| formula | symmetry | case | theory | remark | result |
|---|---|---|---|---|---|
| the reaction Hf(NH2)F2* → Hf(NH2)F* + F* on Hf/N-terminated HfN(100) | - | - | rev-vdW-DF2 | this method missed its lab check | activation barrier from the adsorbed reactant 0.89 eV |
| reaction Ni(iPr-dad)2(g) + 6 N2H4(g) → Ni(s) + 16 HCN(g) + 20 H2(g) | - | iPr-dad: 1,4-diisopropyl-1,4-diazabutadiene | RPBE//rev-vdW-DF2 | this method missed its lab check, putting depositions too far uphill | electronic reaction energy 19.63 eV; reaction free energy with each gas at 1 bar (200 °C) -5.51 eV; reaction free energy with each gas at 1 bar (300 °C) -9.60 eV; reaction free energy with each gas at 1 bar (400 °C) -13.75 eV |
| aqueous-phase reaction of H2O with Si(SiH$_3$)(OH)$_2$-SiH$_3$ (Si cluster model) that breaks the Si-Si bond | - | 1 further explicit water, in pure water, associative path | r²SCAN-D4/SMD//B3LYP-D4 | this method missed its lab check; the change with temperature is unreliable | log10 of the Eyring rate per bond in s⁻¹ (80 °C, in pure water) -4.1; log10 of the Eyring rate per bond in s⁻¹ (160 °C, in pure water) -2.2 |
| In-Ga-Zn oxide (amorphous, 1:3:2 metal atomic ratio) | - | Ga atom (bonded to 4 O; 3.37 Å from the defect) at an O vacancy with one H 3.9 Å away (charge -1; as H on metal; the missing O was bonded to 1 Ga and 3 Zn; the metals nearest to the vacant site are Ga at 1.6 Å, Zn at 1.6 Å, Ga at 2.0 Å, Ga at 3.2 Å and Ga at 3.3 Å) | r²SCAN | not checked against measurements; a learned potential made the glass; it may ionize in a larger cell; metals trap two of the electrons, and in HSE06 such forms are almost never as stable as charge +1; without the cell's charged background, about 0.2 eV higher per unit of positive charge; with the core hole its sign may differ | initial-state Ga 1s binding-energy shift (relative to its element's mean in the defect-free film) -0.20 eV; initial-state Ga 1s binding-energy shift (relative to the same atom without the defect) 0.04 eV |
| (2×2) N-adatom reconstruction of InN(0001) (otherwise H-covered) | - | reaction C2H5* + H* → C2H6(g) (recombinative desorption) at an adatom and the nearest rest atom (N-C2H5 and In-H), 1.30 nm² cell | r²SCAN+rVV10 | a structure isn't fully relaxed | zero-point correction to the reaction energy (to the separated products) 0.05 eV |
| β-Si$_3$N$_4$(0001) surface with 6.0 OH and 6.0 NH groups per nm² | - | Al atom (bonded to O and 2 C, and to O of the surface) of intact adsorbed AlMe2(OiPr), coverage 0.67 per nm² | PBEsol ΔSCF on r²SCAN+rVV10 geometries | not checked against measurements; the surface is metastable, as it has a lower form | core-level Al 2p3/2 binding-energy shift (relative to Al bonded to O and 2 C in gaseous AlMe2(OiPr)) -0.90 eV |
| InGaAs$_2$ | - | knocked-on indium atom, CuAu-ordered zinc blende structure, bonded to 4 As, 144-atom cell at 0 K, kicked along [-0.48 -0.73 1], 14° from pointing at a bonded neighbour, on a line that passes 0.6 Å from the As atom 2.5 Å ahead | r²SCAN molecular dynamics | - | greatest kinetic energy of any other atom (after a recoil of 6.91 eV) 4.1 eV; greatest kinetic energy of any other atom (after a recoil of 8.29 eV) 5.0 eV; greatest kinetic energy of any other atom (after a recoil of 9.95 eV) 6.1 eV; greatest kinetic energy of any other atom (after a recoil of 10.9 eV) 6.8 eV; greatest kinetic energy of any other atom (after a recoil of 11.9 eV) 7.5 eV |
| AlAs | - | nearest-neighbor Si$_{\mathrm{Al}}$–Vac$_{\mathrm{As}}$ pair, in its lowest form at each charge | HSE06 | the pair may not be bound; not checked against measurements | transition level above valence band (+2/0) 0.92 eV; pressure coefficient of the transition level's height above the valence band (+2/0) -75 meV/GPa; pressure coefficient of the transition level's depth below the conduction band (+2/0) 53 meV/GPa |
| α-quartz SiO2(10-10) with 7.6 vicinal silanols per nm² | - | ordered monolayer of the silanetriol C8H20O3Si (O-H* + R-Si(OH)3 → O-Si(OH)2R* + H2O, R = octyl), 3.82 molecules per nm², 1 per cell | rev-vdW-DF2 | this kind of calculation missed its lab check; such tilts were far too large; the silanes aren't cross-linked | tilt of the tails from the surface normal 48 degrees |
| 4H-SiC | P6$_3$mc, #186 | nearest-neighbor C$_{\mathrm{Si}}$–F$_{\mathrm{C}}$ pair, on the hexagonal site of Si and the quasi-cubic site of C, net spin 0 μB at charge +1 and 1 μB at charge 0 | r²SCAN | may be a broken-symmetry spin state; other motions may carry the capture; one vibration describes it poorly; such barriers missed their lab check, and real ones can be far lower | Marcus capture barrier (electron capture at charge +1) 0.04 eV |
| clean Si$_{0.5}$Ge$_{0.5}$(100)-p(2×2) with buckled dimers | - | C atom (in C2H6N; bonded to 3 H and N; one of 2 alike) of reacted Sn(NMe2)4 (split into C6H18N3Sn (on Ge and Si) and C2H6N (on Si)), coverage 0.82 per nm² | PBEsol ΔSCF on r²SCAN+rVV10 geometries | its lab check passed, but had no case like this; one random arrangement of the alloy; other products may be lower | core-level C 1s binding energy (from the vacuum level of the adsorbate-free surface, calibrated to one measured line) 290.27 eV |
| hydroxylated monoclinic HfO$_2$(-111) slab carrying 2.3 bridging and 2.3 terminal OH groups per square nanometer | - | band of the O-H stretch of hydrogen-bonded OH bonded to two Hf (the higher in wavenumber of 2 such; one mode per cell) at the reacting site after the step O-H* + O-Hf(OH)3* → (O)2Hf(OH)2* + H2O (earlier: HfCl4 binds at O-H and loses Cl as HCl, then H2O replaces the grafted group's Cl with OH, releasing HCl (three times)), 1.3 nm² cell | rev-vdW-DF2 | such values missed their lab check in r2SCAN+rVV10; the product may have lower forms | harmonic wavenumber 3502 cm-1 |
| Ge | - | Pd$_{\mathrm{Ge}}$, net spin 1 μB at charge +1 and 0 μB at charge 0 | r²SCAN + one-dimensional multiphonon theory with HSE06 coupling | the spin is unsure; one charge would lose its carrier to a band; such values missed their lab check badly, and real capture can be far faster | direct multiphonon capture cross-section at 300 K (hole capture at charge 0) 3.5e-15 cm² |
| As in place of one Ta atom 3.3 Å below the N-terminated ε-TaN(10-11) surface | - | - | r²SCAN+rVV10 on rescaled rev-vdW-DF2 geometries | the same calculation in rev-vdW-DF2 missed its lab check on pure metals | substitution energy (As taken from gaseous AsH3 minus 3/2 H2, Ta returned to solid Ta) 4.15 eV |
| ionization of the monoanion [TeO(C$_6$H$_4$O$_2$)(OH)$_3$]⁻ to the dianion [TeO$_2$(C$_6$H$_4$O$_2$)(OH)$_2$]²⁻ and H⁺ in aqueous media | - | ligand, in any protonation state: catecholate | r²SCAN-D4/SMD//B3LYP-D4 with no outer waters and a literature proton hydration energy | the same calculation in ωB97M-V/SMD missed its lab check; the method's mean absolute error on like measurements is 4.0 log units | pKa at 25 °C 12.9 |
| amorphous Ga-Zn oxide (Ga:Zn = 5:1) | - | O atom (bonded to 3 Ga; to 2 Ga without the defect; 2.56 Å from the defect) at an O vacancy with one H 2.1 Å away (charge -1; as H on metal; the missing O was bonded to 3 Ga; the metals nearest to the vacant site are Ga at 1.5 Å, Ga at 1.6 Å, Ga at 2.1 Å, Ga at 3.2 Å and Zn at 3.3 Å) | HSE06 on r²SCAN geometries | such values missed their lab check; a learned potential made the glass; metals trap two of the electrons | quadrupole coupling C_Q of ¹⁷O 5.26 MHz |
| InGaZnO$_4$ in the amorphous state | - | O atom (bonded to 2 In, 1 Ga and 1 Zn; 3.97 Å from the defect) at interstitial H (charge +1; as a hydroxyl; nearest metals Ga at 2.3 Å, In at 2.5 Å, Zn at 2.5 Å, In at 2.8 Å and In at 3.4 Å) | r²SCAN | not checked against measurements; a learned potential made the glass; includes a lasting rearrangement of the glass; without the cell's charged background, about 0.2 eV higher per unit of positive charge; with the core hole its sign may differ | initial-state O 1s binding-energy shift (relative to its element's mean in the defect-free film) -0.34 eV; initial-state O 1s binding-energy shift (relative to the same atom without the defect) 0.09 eV |
| monoclinic ZrO$_2$ | - | Se$_{\mathrm{O}}$, on the O site with 3 Zr neighbours at a mean 2.09 Å, net spin 0 μB at charge +4 and 1 μB at charge +3, in a metastable form at charge +4 | r²SCAN + one-dimensional multiphonon theory with HSE06 coupling | it has rearranged away from the named sites; one charge is never the lowest (negative U); the host also self-traps holes; the repulsion is overstated; such values missed their lab check badly, and real capture can be far faster | direct multiphonon capture cross-section at 300 K (hole capture at charge +3) 1.2e-22 cm² |
| Ir(111) with no preadsorbed species | - | band of the skeletal bend at N bonded to two C and two Ir (mixed with the antisymmetric Ir-N stretch of N bonded to two C and two Ir; skeletal bend at Ir bonded to 9 Ir and N; the 2nd highest in wavenumber of 3 such; one mode per cell) at the reacting site before the step NMe2* + H* → HNMe2 (earlier: HNMe2 dissociates at a bond to H), 1.0 nm² cell | PBEsol | such values missed their lab check in r2SCAN+rVV10 | harmonic wavenumber 436 cm-1 |
| bare (110)-oriented tantalum surface | - | ordered monolayer of the phosphonic acid C12H27O3P (R-PO(OH)2 → RPO3H* + ½ H2, R = dodecyl) | optB88-vdW on rev-vdW-DF2 geometries | not checked against measurements; a small difference, which magnifies errors | reaction energy per added molecule (on going from 3.72 to 4.35 per nm², negative if favourable) -4.3 eV; reaction energy per added molecule (on going from 4.35 to 5.21 per nm², negative if favourable) -4.1 eV |
| thermal ALD of Ni2Al3 on Al-terminated Ni2Al3(10-11) from NiCp2, then Al(CH3)3, then H2 | - | doses: 10 Pa for 2 s then 100 Pa for 10 s then 100 Pa for 10 s, with 5 s purges | a mean-field microkinetic model on RPBE//rev-vdW-DF2 (worse than guessing on published processes) | this model missed its lab check; the model has no sink for the precursor's carbon, so any that stays limits growth; no growth of Ni2Al3, with solid C favoured; that may be false, as this functional puts deposition too far uphill; the co-reactant alone keeps depositing its own metal | net Al growth per cycle (300 °C) 0.025 atoms/nm²; net Ni growth per cycle (300 °C) 0.00 atoms/nm² |
| AlN(10-10) (clean surface) | - | C atom (in C9H24HfN3; bonded to 3 H and C; one of 3 alike) of reacted Hf(NEtMe)4 (split into C9H24HfN3 (on Al and N) and C3H8N (on Al)), coverage 0.59 per nm² | r²SCAN+rVV10 | other products may be lower | shortest bond length C-H 1.09 Å; longest bond length C-H 1.10 Å; bond length C-C 1.52 Å; height above the adsorbate-free surface's top heavy atom 2.6 Å |
| gas-phase reaction GeCl$_4$ + HN(CH$_3$)$_2$ → GeCl$_3$N(CH$_3$)$_2$ + HCl | - | - | transition-state theory with Eckart tunneling on CCSD(T)//ωB97X-D3(BJ) | the same calculation in ωB97M-V missed its lab check on rates; its basis overbinds saddles with such heavy atoms, so the barrier is probably too low | log10 of the rate constant in cm³ molecule⁻¹ s⁻¹ (100 °C, high-pressure limit) -17.9; log10 of the rate constant in cm³ molecule⁻¹ s⁻¹ (200 °C, high-pressure limit) -17.2; log10 of the rate constant in cm³ molecule⁻¹ s⁻¹ (300 °C, high-pressure limit) -16.8; log10 of the rate constant in cm³ molecule⁻¹ s⁻¹ (400 °C, high-pressure limit) -16.4 |
| w-Zn$_{0.67}$Mg$_{0.33}$O(0001) capacitor (Pd(111) electrodes, shorted, V = 0) | - | 8 cation planes thick, ordered alloy with zigzag chains of the rarer cation, fcc Pd strained to fit the film, abrupt single-domain model, planes counted from the interface that the polarization points away from | r²SCAN+rVV10 | not checked against measurements | out-of-plane polar cation-anion offset in cation plane 1 0.56 Å; out-of-plane polar cation-anion offset in cation plane 2 0.61 Å; out-of-plane polar cation-anion offset in cation plane 3 0.61 Å; out-of-plane polar cation-anion offset in cation plane 4 0.61 Å; out-of-plane polar cation-anion offset in cation plane 5 0.61 Å; out-of-plane polar cation-anion offset in cation plane 6 0.61 Å |